Task: estimate the PET-OMAD-S (machine-learned potential) result for MgYAu2 (P63/mmc).
Answer: bulk modulus 94 GPa

Q: What does PET-OMat-S (machine-learned potential) give for rhombohedral Sc-Ag-Cu-Al compound Sc$_4$Ag$_2$CuAl (R$\bar{3}$m, rhombohedral)?
A: The bulk modulus is 80 GPa.

Q: What does DFT-PBEsol give for GaAl2Sb3 (P3m1)?
A: The bulk modulus is 53 GPa.

Task: estimate the MACE-MPA-0 (machine-learned potential) result for monoclinic Au-Sn compound Au$_6$Sn$_5$ (C2/m, monoclinic).
Answer: bulk modulus 55 GPa